Relaxed structures from a DFT study of a Si vacancy near the interface of Al2O3 on Si(001)

They can include metastable forms and reference structures, such as a clean host or a free molecule. Learned potentials proposed many of the starting structures, and made any amorphous part.

A periodic cell (Al54H4O93Si103, charge -2), relaxed in HSE06:
254
Lattice="10.8885 0 0 0 10.8885 0 0.0498 0.3116 31.9149" pbc="T T T"
O 1.362 4.226 0.127
O 3.968 7.111 0.157
Si 5.945 10.441 0.543
Si 8.329 2.6 0.576
Si 0.168 5.303 0.579
Si 5.047 5.943 0.563
Si 10.652 0.483 0.71
Si 7.675 8.785 0.719
Si 2.487 3.194 0.78
Si 2.974 8.265 0.771
Si 6.814 1.364 1.872
Si 9.488 4.192 1.931
Si 1.316 6.976 1.863
Si 6.729 6.995 1.904
Si 9.444 9.737 1.929
Si 1.356 1.57 2.044
Si 4.052 4.363 2.022
Si 4.239 9.7 2.053
Si 5.46 2.864 3.202
Si 8.131 5.616 3.231
Si 10.861 8.344 3.227
Si 2.77 0.175 3.308
Si 8.149 0.171 3.395
Si 10.818 2.889 3.392
Si 2.654 5.682 3.362
Si 5.472 8.296 3.436
Si 6.784 4.244 4.617
Si 9.491 6.995 4.621
Si 1.337 9.7 4.63
Si 4.094 1.571 4.655
Si 1.322 4.281 4.702
Si 4.035 6.987 4.742
Si 9.488 1.535 4.754
Si 6.819 9.679 4.76
Si 10.869 0.154 6.05
Si 2.709 2.91 6.029
Si 5.419 5.59 6.028
Si 10.852 5.657 6.03
Si 5.425 0.193 6.051
Si 8.117 2.919 6.059
Si 8.181 8.324 6.079
Si 2.682 8.372 6.052
Si 1.358 1.522 7.389
Si 6.761 1.557 7.437
Si 4.055 4.263 7.414
Si 9.506 4.28 7.392
Si 1.325 7.018 7.413
Si 6.781 6.966 7.403
Si 4.051 9.72 7.415
Si 9.495 9.716 7.453
Si 10.87 2.889 8.729
Si 2.699 0.175 8.788
Si 8.094 0.186 8.825
Si 5.387 2.902 8.797
Si 8.153 5.626 8.761
Si 2.705 5.652 8.76
Si 5.423 8.348 8.77
Si 10.885 8.392 8.791
Si 9.528 1.535 10.134
Si 1.359 4.245 10.078
Si 6.794 4.264 10.112
Si 9.501 7.031 10.097
Si 4.032 1.532 10.168
Si 4.074 7.005 10.155
Si 1.346 9.73 10.193
Si 6.684 9.724 10.23
Si 10.871 5.628 11.376
Si 2.64 2.862 11.492
Si 8.126 2.882 11.466
Si 5.49 5.649 11.487
Si 2.743 8.388 11.545
Si 8.162 8.379 11.497
Si 0.023 0.259 11.559
Si 5.259 0.178 11.668
Si 4.168 4.158 12.725
Si 9.437 4.38 12.723
Si 1.356 6.926 12.75
Si 6.811 1.503 12.881
Si 6.814 7.061 12.89
Si 9.54 9.72 12.87
Si 1.387 1.547 12.999
Si 3.772 9.808 13.206
Si 10.781 3.039 14.013
Si 2.838 5.549 13.977
Si 0.093 8.343 14.146
Si 5.497 2.876 14.23
Si 8.247 5.693 14.238
Si 5.451 8.482 14.198
Si 8.175 0.167 14.295
Si 1.945 9.655 14.886
Si 1.466 4.211 15.297
Si 4.267 6.839 15.308
Si 4.21 1.292 15.394
Si 9.665 1.591 15.501
Si 6.979 4.157 15.538
Si 9.667 7.013 15.65
Si 6.799 9.702 15.75
Si 0.89 0.594 15.903
Si 2.364 2.316 16.374
Si 2.787 8.12 16.503
Si 5.844 5.821 16.672
Si 0.587 5.852 16.687
Si 5.673 0.525 17.041
Si 8.137 2.673 17.042
Si 8.035 8.117 17.013
O 1.581 7.116 17.064
O 6.935 6.907 17.308
H 0.752 10.969 17.344
O 7.095 1.388 17.533
H 5.075 5.31 17.82
O 3.58 8.753 17.761
O 2.168 2.349 18.064
O 0.514 5.099 18.161
O 8.562 8.743 18.409
O 8.42 3.324 18.482
O 5.279 0.421 18.71
Al 1.632 0.838 19.103
Al 1.108 3.605 19.117
O 1.464 10.029 19.297
Al 7.066 0.887 19.373
Al 3.722 8.274 19.399
O 8.822 0.587 19.61
O 0.378 2.031 19.588
O 2.529 4.629 19.576
O 5.417 7.59 19.63
Al 1.175 6.019 19.712
O 5.433 4.674 19.857
O 7.936 5.587 19.853
Al 8.672 9.629 19.921
Al 6.272 6.133 20.029
O 2.259 7.456 19.973
Al 7.705 3.752 20.105
O 10.712 7.177 20.101
Al 4.462 0.24 20.327
O 6.641 2.294 20.304
Al 0.862 8.756 20.332
O 6.945 10.17 20.332
O 2.909 1.076 20.389
O 0.304 4.633 20.52
Al 9.896 1.592 20.575
Al 3.915 4.396 20.566
O 4.291 9.433 20.623
Al 9.133 6.619 20.677
O 10.173 9.584 20.827
Al 6.011 8.745 20.922
O 8.085 8.079 21.073
O 9.12 3.113 21.157
O 4.142 3.007 21.628
O 6.147 6.552 21.793
O 5.235 0.729 21.871
O 10.648 0.915 22.012
Al 2.812 1.857 21.979
Al 5.879 2.488 22.024
O 3.426 5.465 22.005
O 6.968 4.024 22.059
Al 10.448 4.4 22.082
O 1.391 9.169 22.108
O 9.112 5.678 22.213
O 1.546 3.076 22.371
Al 10.676 10.02 22.498
Al 4.682 6.436 22.73
O 6.193 9.118 22.702
O 7.374 1.645 22.904
Al 8.229 8.416 22.855
Al 6.663 10.91 22.856
Al 8.346 3.093 22.954
Al 2.188 4.608 22.955
O 0.734 5.567 23.027
Al 7.245 5.552 23.07
O 3.995 7.932 23.243
O 10.009 8.287 23.191
O 2.194 0.854 23.287
O 8.33 10.181 23.251
O 10.091 3.151 23.426
Al 2.435 8.717 23.394
Al 0.453 1.802 23.465
Al 10.916 6.952 23.912
O 7.67 7.134 23.941
O 5.311 2.726 23.967
O 5.499 5.56 23.993
Al 4.992 9.153 24.241
O 10.748 10.803 24.225
O 7.981 4.336 24.3
O 2.99 4.138 24.443
O 5.717 10.809 24.456
O 1.479 7.792 24.563
Al 4.762 4.193 24.693
O 3.189 9.707 24.72
Al 9.133 10.451 24.815
Al 2.15 0.418 25.045
Al 5.092 1.408 25.064
O 1.065 2.033 25.261
O 10.288 6.13 25.346
Al 8.892 5.056 25.576
Al 7.41 7.669 25.618
O 5.724 8.288 25.632
O 3.458 1.54 25.654
O 8.571 9.02 25.7
Al 2.353 3.109 25.827
O 8.531 0.563 26.182
Al 2.022 8.436 26.167
O 7.751 6.102 26.433
O 1.451 10.22 26.435
O 4.523 4.33 26.476
O 5.873 1.982 26.566
O 1.868 4.864 26.632
O 3.487 7.426 26.747
O 9.879 4.219 26.809
Al 0.291 5.748 26.912
Al 3.439 5.694 27.053
Al 7.357 1.351 27.186
O 0.816 7.521 27.17
Al 8.235 9.753 27.344
Al 5.213 8.114 27.41
O 2.786 2.852 27.698
Al 4.753 2.858 27.684
O 7.25 8.29 27.673
Al 0.427 10.864 27.745
O 9.947 9.731 27.933
Al 9.675 2.982 27.995
O 7.966 2.644 28.168
Al 7.63 6.593 28.156
O 7.068 10.881 28.242
O 10.623 1.527 28.327
O 5.666 6.536 28.252
O 4.71 9.422 28.382
O 9.442 6.905 28.535
Al 10.652 8.144 28.462
Al 1.913 4.206 28.741
O 0.507 5.244 28.681
O 4.451 1.353 28.803
O 3.341 5.266 28.823
Al 2.721 1.554 28.956
O 5.623 3.782 28.962
O 1.801 10.963 28.954
Al 5.467 10.743 29.15
O 7.971 5.232 29.28
Al 5.013 5.404 29.424
Al 7.309 3.641 29.532
Al 9.821 5.425 29.625
O 9.895 3.521 29.678
O 1.65 2.738 29.833
O 0.552 8.632 29.862
Al 10.87 2.109 30.182
Al 1.377 9.977 30.403
O 5.681 10.898 30.874
O 0.389 0.485 31.059
O 5.477 5.604 31.051
O 7.526 3.188 31.163
O 10.27 6.012 31.186
H 8.139 8.715 31.25
O 2.559 9.621 31.55
H 3.309 2.852 31.601
O 9.758 2.024 31.906

A periodic cell (Al54H4O93Si103, charge -1, net moment 1 μB), relaxed in HSE06:
254
Lattice="10.8885 0 0 0 10.8885 0 0.0498 0.3116 31.9149" pbc="T T T"
O 1.368 4.218 0.126
O 3.969 7.1 0.157
Si 5.948 10.431 0.538
Si 8.33 2.591 0.573
Si 0.173 5.294 0.576
Si 5.05 5.934 0.559
Si 10.653 0.473 0.703
Si 7.677 8.773 0.709
Si 2.492 3.182 0.772
Si 2.976 8.256 0.766
Si 6.816 1.351 1.867
Si 9.494 4.18 1.926
Si 1.321 6.964 1.857
Si 6.734 6.984 1.896
Si 9.447 9.723 1.919
Si 1.36 1.557 2.034
Si 4.057 4.351 2.015
Si 4.244 9.688 2.047
Si 5.464 2.85 3.192
Si 8.135 5.603 3.22
Si 10.863 8.33 3.217
Si 2.773 0.162 3.298
Si 8.152 0.156 3.384
Si 10.824 2.873 3.381
Si 2.658 5.668 3.353
Si 5.477 8.283 3.426
Si 4.097 1.555 4.643
Si 6.79 4.229 4.604
Si 9.495 6.979 4.609
Si 1.341 9.684 4.617
Si 9.495 1.517 4.74
Si 1.328 4.264 4.689
Si 4.042 6.971 4.729
Si 6.824 9.663 4.749
Si 10.872 0.136 6.035
Si 5.428 0.176 6.034
Si 2.714 2.893 6.016
Si 8.126 2.903 6.041
Si 5.426 5.574 6.014
Si 10.856 5.637 6.013
Si 2.687 8.354 6.036
Si 8.184 8.305 6.065
Si 1.361 1.505 7.371
Si 6.769 1.54 7.414
Si 4.065 4.243 7.396
Si 9.511 4.263 7.378
Si 6.787 6.947 7.39
Si 1.332 6.993 7.392
Si 4.057 9.701 7.396
Si 9.501 9.694 7.435
Si 10.875 2.869 8.713
Si 2.717 5.631 8.739
Si 8.159 5.607 8.748
Si 2.703 0.158 8.763
Si 8.092 0.16 8.8
Si 5.407 2.889 8.775
Si 5.426 8.33 8.751
Si 10.886 8.357 8.767
Si 4.059 1.503 10.129
Si 9.509 1.526 10.106
Si 1.358 4.234 10.058
Si 6.804 4.247 10.104
Si 4.083 6.979 10.134
Si 9.507 7.005 10.085
Si 1.359 9.69 10.152
Si 6.689 9.702 10.209
Si 2.709 2.876 11.441
Si 10.878 5.607 11.371
Si 10.861 0.171 11.491
Si 8.125 2.861 11.468
Si 5.499 5.635 11.475
Si 2.741 8.35 11.516
Si 8.158 8.352 11.476
Si 5.273 0.164 11.644
Si 4.184 4.163 12.739
Si 9.456 4.346 12.718
Si 1.352 6.912 12.743
Si 1.256 1.627 12.795
Si 6.8 1.493 12.884
Si 6.826 7.036 12.881
Si 9.511 9.69 12.867
Si 3.784 9.775 13.137
Si 2.836 5.548 13.979
Si 10.778 3.033 14.086
Si 0.088 8.336 14.129
Si 5.497 2.877 14.242
Si 8.264 5.675 14.239
Si 5.466 8.479 14.185
Si 8.16 0.154 14.292
Si 1.921 9.709 14.82
Si 1.484 4.217 15.328
Si 4.256 6.862 15.294
Si 4.202 1.317 15.425
Si 9.635 1.566 15.528
Si 6.968 4.17 15.542
Si 9.662 7.023 15.644
Si 6.784 9.709 15.756
Si 0.841 0.575 15.974
Si 2.35 2.31 16.425
Si 2.784 8.175 16.476
Si 5.825 5.84 16.673
Si 0.586 5.884 16.688
O 1.564 7.176 16.997
Si 8.029 8.127 17.013
Si 5.656 0.53 17.062
Si 8.11 2.685 17.059
O 6.932 6.914 17.289
H 0.745 10.842 17.348
O 7.077 1.395 17.537
O 3.573 8.786 17.742
H 5.058 5.322 17.818
O 2.16 2.353 18.102
O 0.538 5.144 18.161
O 8.567 8.755 18.399
O 8.411 3.341 18.487
O 5.257 0.435 18.717
Al 1.637 0.87 19.177
Al 1.083 3.634 19.151
O 1.451 10.062 19.289
Al 7.058 0.894 19.391
Al 3.731 8.288 19.384
O 8.814 0.6 19.613
O 0.362 2.052 19.604
O 2.51 4.641 19.607
O 5.422 7.604 19.607
Al 1.171 6.043 19.736
O 5.414 4.696 19.851
O 7.93 5.601 19.857
O 2.256 7.483 19.945
Al 8.667 9.635 19.923
Al 6.264 6.146 20.035
Al 7.701 3.767 20.127
O 10.71 7.2 20.113
O 6.633 2.309 20.306
Al 0.859 8.782 20.336
O 6.936 10.169 20.309
Al 4.461 0.246 20.353
O 2.912 1.088 20.43
O 0.263 4.66 20.511
Al 9.881 1.598 20.593
Al 3.909 4.414 20.584
O 4.289 9.436 20.622
Al 9.134 6.625 20.69
O 10.17 9.606 20.825
Al 6.013 8.743 20.928
O 8.087 8.092 21.073
O 9.114 3.122 21.167
O 4.144 3.025 21.642
O 6.134 6.585 21.789
O 5.247 0.738 21.88
O 10.651 0.926 22.017
Al 2.807 1.893 22.009
Al 5.878 2.501 22.039
O 3.42 5.488 22.012
O 6.964 4.043 22.056
Al 10.453 4.408 22.097
O 1.39 9.189 22.106
O 9.108 5.683 22.221
O 1.534 3.112 22.362
Al 10.667 10.031 22.505
Al 4.677 6.456 22.741
O 6.2 9.136 22.704
O 7.377 1.661 22.907
Al 8.222 8.433 22.861
Al 6.668 10.925 22.875
Al 8.345 3.11 22.966
Al 2.186 4.632 22.97
O 0.732 5.59 23.023
Al 7.243 5.567 23.079
O 3.993 7.952 23.246
O 10.006 8.301 23.19
O 2.186 0.885 23.303
O 8.336 10.199 23.251
O 10.089 3.16 23.438
Al 2.434 8.74 23.398
Al 0.442 1.802 23.489
Al 10.912 6.97 23.921
O 7.665 7.148 23.943
O 5.314 2.736 23.971
O 5.499 5.568 23.989
Al 4.99 9.171 24.249
O 10.743 10.824 24.229
O 7.976 4.348 24.304
O 2.991 4.145 24.445
O 5.725 10.823 24.467
O 1.476 7.813 24.566
Al 4.763 4.203 24.699
O 3.196 9.736 24.71
Al 9.131 10.466 24.823
Al 2.158 0.433 25.06
Al 5.096 1.421 25.075
O 1.064 2.043 25.279
O 10.287 6.136 25.347
Al 8.89 5.064 25.582
Al 7.407 7.679 25.626
O 5.72 8.296 25.633
O 3.462 1.557 25.664
O 8.569 9.032 25.699
Al 2.352 3.124 25.839
O 8.532 0.575 26.188
Al 2.012 8.438 26.18
O 7.747 6.109 26.435
O 1.453 10.224 26.436
O 4.519 4.339 26.48
O 5.877 1.994 26.572
O 1.866 4.873 26.631
O 3.482 7.434 26.748
O 9.877 4.226 26.813
Al 0.287 5.749 26.918
Al 3.434 5.702 27.06
Al 7.357 1.358 27.194
O 0.809 7.523 27.175
Al 8.235 9.759 27.349
Al 5.209 8.12 27.412
O 2.785 2.862 27.707
Al 4.75 2.864 27.689
O 7.25 8.294 27.669
Al 0.426 10.868 27.746
O 9.947 9.735 27.937
Al 9.675 2.988 28
O 7.966 2.648 28.176
Al 7.627 6.596 28.159
O 7.066 10.884 28.244
O 10.624 1.531 28.329
O 5.664 6.542 28.254
O 4.705 9.426 28.383
O 9.438 6.907 28.541
Al 10.647 8.147 28.468
O 0.506 5.245 28.686
O 4.45 1.357 28.805
Al 1.912 4.21 28.757
O 3.338 5.274 28.83
Al 2.72 1.557 28.959
O 5.62 3.786 28.965
O 1.801 10.964 28.954
Al 5.464 10.747 29.148
O 7.968 5.234 29.285
Al 5.012 5.408 29.424
Al 7.305 3.644 29.537
Al 9.818 5.426 29.628
O 9.896 3.522 29.685
O 1.651 2.738 29.842
O 0.551 8.629 29.867
Al 10.87 2.106 30.178
Al 1.381 9.974 30.399
O 5.679 10.895 30.874
O 0.39 0.48 31.055
O 5.484 5.597 31.051
O 7.523 3.186 31.167
O 10.27 6.01 31.191
H 8.142 8.7 31.241
H 3.32 2.841 31.598
O 2.559 9.617 31.553
O 9.755 2.014 31.908
